DFT results

At the r2SCAN ΔSCF on HSE06 geometries level, an O atom (bonded to 2 Si at 1.59 to 1.66 Å with an angle of 150°; 3.3 Å from the defect's centre; 1.0 Å into the amorphous SiO2 from the Si/SiO2 interface at the channel's upper face) at a Si dangling bond (backed by three Si) (charge -1; 0.3 Å into the Si from the Si/SiO2 interface at the channel's upper face) in a stack of Al-doped HfO2/SiO2 on Si(001) (remark: atoms' shifts narrowly missed their lab check; one small model of the interface) shows a core-level O 1s binding-energy shift (relative to the mean line inside the amorphous SiO2 on the channel's upper face without the defect) of -1.19 eV.

At the r2SCAN ΔSCF on r2SCAN+rVV10 geometries level, an O atom (in C9H24HfN3O3; bonded to O and C, and to Hf of the surface) of the adsorbed product of the step O-Hf(NEtMe)3* + O3 → O-Hf(NEtMe)2(NMeCHMe-OOOH)* (earlier: Hf(NEtMe)4 binds at O-H and loses NEtMe as HNEtMe) on hydroxylated monoclinic HfO2(-111) surface (2.3 terminal OH/nm², 2.3 bridging OH/nm²) (coverage 0.76 per nm²) (remark: not checked against measurements; the product may have lower forms; less sure, as electrons probably drifted into a level that the hole pulls down) shows a core-level O 1s binding-energy shift (relative to O bonded to O in gaseous O3) of -3.50 eV and a final-state (screening) part of the O 1s shift (relative to O bonded to O in gaseous O3) of -2.89 eV.

According to r2SCAN ΔSCF, an O atom (neighbours Zn at 1.95 Å (which has 4 O), Zn at 2.14 Å (4 O), In at 2.16 Å (5 O), In at 2.25 Å (5 O); 2.63 Å from the defect) at an O vacancy (charge 0; the missing O was bonded to 1 In and 3 Zn; nearest metals In at 1.7 Å, Zn at 2.0 Å, Zn at 2.3 Å, Zn at 2.5 Å and Zn at 3.4 Å) in amorphous indium gallium zinc oxide with an atomic ratio of In:Ga:Zn = 3:1:2 (remark: not checked against measurements; a learned potential made the glass; it may ionize in a larger cell) has a core-level O 1s binding-energy shift (relative to its element's mean in the defect-free film) of -0.16 eV.

According to r2SCAN ΔSCF, an O atom (neighbours Ga at 1.83 Å (which has 4 O), Ga at 1.85 Å (4 O), Zn at 1.94 Å (5 O); 2.35 Å from the defect) at interstitial H (charge -1; as H on metal; nearest metals Zn at 1.6 Å, In at 2.1 Å, Ga at 2.4 Å, Ga at 3.1 Å and Ga at 3.2 Å) in amorphous indium gallium zinc oxide with an atomic ratio of In:Ga:Zn = 1:3:2 (remark: not checked against measurements; a learned potential made the glass; usually not the lowest form at this charge; includes a lasting rearrangement of the glass; without the cell's charged background, about 0.2 eV higher per unit of positive charge) has a core-level O 1s binding-energy shift (relative to its element's mean in the defect-free film) of -0.26 eV.

According to PBEsol ΔSCF on r2SCAN geometries, the V_{N}-O_{N} complex in Si2N2O (disilicon dinitride oxide) (Cmc2_1, #36) (charge -2, atom: O with 2 Si at 1.64 to 1.71 Å, part of the defect) (remark: such values missed their lab check) has a core-level O 1s binding-energy shift (relative to the perfect crystal) of -2.87 eV.

According to PBEsol ΔSCF on r2SCAN+rVV10 geometries, an O atom (bonded to C and Hf) of intact adsorbed Hf(OMe)4 on surface-hydroxylated (0001) α-Al2O3 (areal density of bridging OH = 15.3 nm⁻²) (coverage 0.73 per nm²) (remark: not checked against measurements) has a core-level O 1s binding-energy shift (relative to O bonded to C and Hf in gaseous Hf(OMe)4) of -2.32 eV.

According to HSE06 ΔSCF, an O atom (bonded to 1 Si at 1.77 Å and 3 Al at 1.94 to 2.21 Å; 1.6 Å into the amorphous Al2O3 from the interface) in a stack of amorphous Al2O3 film on amorphous Si3N4 (remark: atoms' shifts narrowly missed their lab check; one small model of the interface) has a core-level O 1s binding-energy shift (relative to the mean line inside the amorphous Al2O3) of 0.73 eV.

According to r2SCAN ΔSCF, an O atom (neighbours In at 2.08 Å (which has 5 O), In at 2.16 Å (6 O), In at 2.19 Å (6 O); 2.93 Å from the defect) at an O vacancy holding one H (charge -1; as H on metal; the missing O was bonded to 1 In and 2 Ga; nearest metals Ga at 1.8 Å, In at 2.1 Å, Ga at 2.7 Å, In at 3.2 Å and Zn at 3.3 Å) in amorphous indium gallium zinc oxide with an atomic ratio of In:Ga:Zn = 2:1:1 (remark: not checked against measurements; a learned potential made the glass; it may ionize in a larger cell; metals trap two of the electrons, and in HSE06 such forms are almost never as stable as charge +1; includes a lasting rearrangement of the glass; without the cell's charged background, about 0.2 eV higher per unit of positive charge) has a core-level O 1s binding-energy shift (relative to its element's mean in the defect-free film) of -0.90 eV.

According to HSE06 ΔSCF, an O atom (bonded to 2 Hf at 2.13 to 2.20 Å and 2 Zr at 2.13 to 2.27 Å; 5.3 Å into the orthorhombic Hf0.5Zr0.5O2 from the interface) in a stack of orthorhombic Hf0.5Zr0.5O2(100)/amorphous SiO2 stack (remark: atoms' shifts narrowly missed their lab check; one small model of the interface; the alloy is an ordered stand-in) has a core-level O 1s binding-energy shift (relative to the mean line inside the orthorhombic Hf0.5Zr0.5O2) of 0.29 eV.

At the HSE06 ΔSCF on r2SCAN geometries level, an O atom (of a hydroxyl; neighbours Ga at 1.96 Å (which has 4 O), Zn at 2.03 Å (4 O), In at 2.48 Å (5 O); H at 0.983 Å; 0.98 Å from the defect) at interstitial H (charge -1; as a hydroxyl; nearest metals Zn at 2.3 Å, Ga at 2.4 Å, Zn at 2.6 Å, Ga at 2.7 Å and Zn at 2.7 Å) in amorphous-phase InGaZnO4 (remark: a learned potential made the glass; the structure isn't a minimum in HSE06; it may ionize in a larger cell; metals trap two of the electrons, and in HSE06 such forms are almost never as stable as charge +1; includes a lasting rearrangement of the glass; without the cell's charged background, about 0.2 eV higher per unit of positive charge) shows a core-level O 1s binding-energy shift (relative to its element's mean in the defect-free film) of 1.59 eV.

According to r2SCAN ΔSCF on r2SCAN+rVV10 geometries, an O atom (bonded to C, and to Ti of the surface) of intact adsorbed hexafluoroacetylacetone (enol) on pristine C54 TiSi2(001) (coverage 0.64 per nm²) (remark: not checked against measurements; the thin slab distorts; the surface is metastable, as it has a lower form) has a core-level O 1s binding-energy shift (relative to O bonded to C in gaseous Hhfac, after adding the adsorbate-free surface's work function) of -3.39 eV, an initial-state part of the O 1s shift (relative to O bonded to C in gaseous Hhfac, after adding the adsorbate-free surface's work function) of -0.94 eV and a final-state (screening) part of the O 1s shift (relative to O bonded to C in gaseous Hhfac, after adding the adsorbate-free surface's work function) of -2.45 eV.

According to LAK ΔSCF on r2SCAN geometries, an O atom (neighbours Ga at 1.89 Å (which has 5 O), Ga at 2.05 Å (5 O), Ga at 2.07 Å (4 O), Ga at 2.16 Å (5 O); 3.45 Å from the defect) at an O vacancy (charge +2; the missing O was bonded to 3 Ga; nearest metals Ga at 2.4 Å, Ga at 2.5 Å, Ga at 2.6 Å, Ga at 3.5 Å and Ga at 3.5 Å) in amorphous Ga2O3 (remark: not checked against measurements; a learned potential made the glass; includes a lasting rearrangement of the glass; without the cell's charged background, about 0.2 eV higher per unit of positive charge) has a core-level O 1s binding-energy shift (relative to its element's mean in the defect-free film) of -0.02 eV.

At the r2SCAN ΔSCF level, an O atom (neighbours Zn at 1.92 Å (which has 4 O), Zn at 1.94 Å (4 O), Zn at 1.95 Å (4 O), Zn at 2.14 Å (4 O); 2.42 Å from the defect) at interstitial H (charge -1; as H on metal; nearest metals Zn at 1.6 Å, Zn at 1.7 Å, Zn at 2.7 Å, Zn at 2.7 Å and Zn at 2.8 Å) in a-InZnO (In:Zn = 1:5) (remark: not checked against measurements; a learned potential made the glass; usually not the lowest form at this charge; without the cell's charged background, about 0.2 eV higher per unit of positive charge) shows a core-level O 1s binding-energy shift (relative to its element's mean in the defect-free film) of -0.23 eV.

At the PBEsol ΔSCF on HSE06 geometries level, an O atom (bonded to 3 Al at 1.76 to 1.86 Å; 3.2 Å from the defect's centre; 5.2 Å into the amorphous Al2O3 from the interface at the Ga face (0001) of Al0.25Ga0.75N) at an O vacancy (charge +2; 3.9 Å into the amorphous Al2O3 from the interface at the N face (000-1) of Al0.25Ga0.75N) in a stack of Al2O3 on Al0.25Ga0.75N(0001) (remark: atoms' shifts narrowly missed their lab check; one small model of the interface; the glass has partly ordered; includes a wider rearrangement of the stack; atoms move off their sites) shows a core-level O 1s binding-energy shift (relative to the mean line inside the amorphous Al2O3 without the defect) of 1.07 eV, an initial-state part of the O 1s shift (relative to the mean line inside the amorphous Al2O3 without the defect) of 0.90 eV and a final-state (screening) part of the O 1s shift (relative to the mean line inside the amorphous Al2O3 without the defect) of 0.17 eV.

At the PBEsol ΔSCF on HSE06 geometries level, an O atom (bonded to 1 H at 0.97 Å and 3 Al at 1.91 to 1.98 Å; bonded to the added H; 1.8 Å into the amorphous Al2O3 from the interface) at interstitial H (charge +1; 1.1 Å into the amorphous Al2O3 from the interface) in a stack of amorphous Al2O3 film on amorphous InGaZn4O7 (remark: atoms' shifts narrowly missed their lab check; one small model of the interface) shows a core-level O 1s binding-energy shift (relative to the same atom without the defect) of 3.00 eV, an initial-state part of the O 1s shift (relative to the same atom without the defect) of 2.63 eV and a final-state (screening) part of the O 1s shift (relative to the same atom without the defect) of 0.37 eV.

At the HSE06 ΔSCF on r2SCAN geometries level, the O atom (of those within 4 Å) whose 1s level changes most at an O vacancy holding one H (charge +1) in amorphous indium gallium zinc oxide with an atomic ratio of In:Ga:Zn = 1:1:2 (remark: not checked against measurements; a learned potential made the glass; without the cell's charged background, about 0.2 eV higher per unit of positive charge; some sites include a lasting rearrangement of the glass) shows a core-level O 1s binding-energy shift (relative to its element's mean in the defect-free film, mean over 17 sites) of 0.24 eV, a core-level O 1s binding-energy shift (relative to its element's mean in the defect-free film, lowest of 17 sites) of -0.96 eV and a core-level O 1s binding-energy shift (relative to its element's mean in the defect-free film, highest of 17 sites) of 0.81 eV.